Simulation summary

| Crystal | System | Functional | Remark | Result |
|---|---|---|---|---|
| AlN(0001), with three F for every four top Al atoms | etch step *AlF + HF(g) → *AlF-F + H (on 1 N) (HF splitting its H-F bond), at a site with one Al that starts bonded to F at 1.67, N at 1.91, N at 1.93 and N at 1.93 Å, 1.00 nm² cell | r2SCAN+rVV10 | the polar slab has an unscreened field; the saddle covers only a later part of the step; charges from the smooth valence density | transition-state Bader charge summed over all atoms of the incoming gas -0.15 e |
| bare (110)-oriented rutile SnO2 surface | etch step *SnBr + HBr(g) → *SnBr-Br + H (on 1 O) (HBr splitting its H-Br bond; once the site has reacted with 1 HBr), cell area 1.29 nm² | r2SCAN+rVV10 | sensitive to the slab's thickness; the saddle covers only a later part of the step; charges from the smooth valence density | transition-state Bader charge summed over all atoms of the incoming gas 0.03 e |
| bare amorphous InGaZnO4 | etch step NF3(g) → F (on 2 Zn) + NF2 (on 1 O) (NF3 breaking its N-F bond), 1.16 nm² cell | r2SCAN+rVV10 | one patch of a glass that a learned potential made; charges from the smooth valence density | transition-state Bader charge summed over all atoms of the incoming gas -0.11 e; total Bader charge of the gas-derived atoms in the adsorbed product state -0.61 e |
| bare (-111) surface of monoclinic ZrO2 | reaction SiH2Cl2 → SiH2Cl* + Cl* (dissociative adsorption), cell area 1.33 nm² | r2SCAN+rVV10 | charges from the smooth valence density | total Bader charge of the atoms that came from the gas, with the products adsorbed 0.11 e |